First-principles data

According to HSE06, As on C's site in C in Fd-3m (charge 0, spin 1/2, about C3v symmetry, nucleus: C with 4 C at 1.54 Å, 4.64 Å from the atom with the most spin, mean of 3 alike) (remark: the cell is far too small for this state) has a ¹³C hyperfine A-tensor eigenvalue closest to zero of 30.9 MHz, a ¹³C hyperfine tensor eigenvalue with the second-largest absolute value of 31.0 MHz, a principal ¹³C hyperfine coupling constant of largest magnitude of 31.6 MHz and a core-polarization correction to the ¹³C Fermi-contact hyperfine coupling of 0.85 MHz. At the HSE06 level, the V_Si-H_i complex in 4H-SiC (4H polytype, charge -1, spin 1, on the hexagonal site of Si, about C3v symmetry, nucleus: C with 4 Si at 1.88 to 1.90 Å, 2.97 Å from the atom with the most spin, mean of 6 alike) shows a ¹³C hyperfine A-tensor eigenvalue closest to zero of 4.12 MHz, a ¹³C hyperfine tensor eigenvalue with the second-largest absolute value of 4.25 MHz, a principal ¹³C hyperfine coupling constant of largest magnitude of 10.4 MHz and a core-polarization correction to the ¹³C Fermi-contact hyperfine coupling of -2.10 MHz. According to HSE06, C_i in zinc-blende SiGe (an ordered alloy, charge -1, spin 1/2, about Cs symmetry, nucleus: C with 2 Si at 1.78 Å and 1 Ge at 1.88 Å, part of the defect, 1.88 Å from the atom with the most spin) (remark: rough, as it's sensitive to the k-mesh) has a ¹³C hyperfine A-tensor eigenvalue closest to zero of 0.13 MHz, a ¹³C hyperfine tensor eigenvalue with the second-largest absolute value of 0.43 MHz, a principal ¹³C hyperfine coupling constant of largest magnitude of 7.60 MHz and a core-polarization correction to the ¹³C Fermi-contact hyperfine coupling of -1.30 MHz. At the HSE06 level, the C_O-V_O complex in alpha-Al2O3 in R-3c (charge -1, spin 1/2, about C1 symmetry, nucleus: C with 4 Al at 1.85 to 1.91 Å, part of the defect, 4.03 Å from the atom with the most spin) shows a ¹³C hyperfine A-tensor eigenvalue closest to zero of 27.4 MHz, a ¹³C hyperfine tensor eigenvalue with the second-largest absolute value of 27.7 MHz, a principal ¹³C hyperfine coupling constant of largest magnitude of 84.0 MHz and a core-polarization correction to the ¹³C Fermi-contact hyperfine coupling of -20.5 MHz. At the HSE06 level, the C_N-V_N complex in β-Si3N4 (charge -1, spin 1/2, on the N site with 3 Si at a mean 1.73 Å and the N site with 3 Si at a mean 1.74 Å, about Cs symmetry, nucleus: C with 3 Si at 1.78 Å, part of the defect, 2.87 Å from the atom with the most spin) shows a ¹³C hyperfine A-tensor eigenvalue closest to zero of 0.21 MHz, a ¹³C hyperfine tensor eigenvalue with the second-largest absolute value of -1.75 MHz, a principal ¹³C hyperfine coupling constant of largest magnitude of -2.59 MHz and a core-polarization correction to the ¹³C Fermi-contact hyperfine coupling of -0.55 MHz. At the HSE06 level, interstitial C next to interstitial H in diamond cubic Si in Fd-3m (charge 0, spin 1/2, about C1 symmetry, nucleus: C with 1 H at 1.10 Å and 3 Si at 1.84 to 1.91 Å, part of the defect, 1.84 Å from the atom with the most spin) (remark: rough, as it's sensitive to the k-mesh) shows a ¹³C hyperfine A-tensor eigenvalue closest to zero of 3.59 MHz, a ¹³C hyperfine tensor eigenvalue with the second-largest absolute value of 3.97 MHz, a principal ¹³C hyperfine coupling constant of largest magnitude of 10.5 MHz and a core-polarization correction to the ¹³C Fermi-contact hyperfine coupling of -1.43 MHz. According to HSE06, C_O in wurtzite ZnO (charge 0, spin 1, about C1 symmetry, nucleus: C with 4 Zn at 2.01 to 2.05 Å, part of the defect and with the most spin) has a ¹³C hyperfine A-tensor eigenvalue closest to zero of -27.6 MHz, a ¹³C hyperfine tensor eigenvalue with the second-largest absolute value of 60.3 MHz, a principal ¹³C hyperfine coupling constant of largest magnitude of 60.6 MHz and a core-polarization correction to the ¹³C Fermi-contact hyperfine coupling of -69.1 MHz.